Calculated properties

Q: What does r2SCAN give for SrCu8P4 (I4/m)?
A: The real part of the relative permittivity at 633 nm is 7.4 and the imaginary permittivity ε″ at 633 nm is 11.

Q: What does r2SCAN give for Mg15In (P-6m2)?
A: The real part of the relative permittivity at 633 nm is -33 and the imaginary permittivity ε″ at 633 nm is 11.

Q: What does r2SCAN give for Pd5Cu2Ag5 (C2/m)?
A: The real part of the relative permittivity at 633 nm is -6.6 and the imaginary permittivity ε″ at 633 nm is 16.

Q: What does r2SCAN give for Sc2Mg (I4/mmm)?
A: The real part of the relative permittivity at 633 nm is -2.3 and the imaginary permittivity ε″ at 633 nm is 21.

Task: estimate the r2SCAN result for Ca2Cu3ZnGe4 (P-4m2).
Answer: real part of the relative permittivity at 633 nm -4.2 and imaginary permittivity ε″ at 633 nm 7.6

Task: estimate the r2SCAN result for Y2Pt4CuGe3 (P-4m2).
Answer: real part of the relative permittivity at 633 nm -3.6 and imaginary permittivity ε″ at 633 nm 14

Task: estimate the r2SCAN result for Ni2N (P4/mmm).
Answer: real part of the relative permittivity at 633 nm 1.8 and imaginary permittivity ε″ at 633 nm 15

Q: What does r2SCAN+rVV10 give for La4BiTeS2 (Imma)?
A: The real part of the relative permittivity at 633 nm is 3.9 and the imaginary permittivity ε″ at 633 nm is 4.9.

Task: estimate the r2SCAN result for Ir4AgB3 (Pmmm).
Answer: real part of the relative permittivity at 633 nm 3.6 and imaginary permittivity ε″ at 633 nm 14

Q: What does r2SCAN+rVV10 give for In4GaBi2 (Cmmm)?
A: The real part of the relative permittivity at 633 nm is -25 and the imaginary permittivity ε″ at 633 nm is 21.

Q: What does r2SCAN give for NbAu4Zn3 (P4/mmm)?
A: The real part of the relative permittivity at 633 nm is -6.1 and the imaginary permittivity ε″ at 633 nm is 14.

Q: What does r2SCAN give for Tm5Si2Sb2 (Cmce)?
A: The real part of the relative permittivity at 633 nm is 7.3 and the imaginary permittivity ε″ at 633 nm is 17.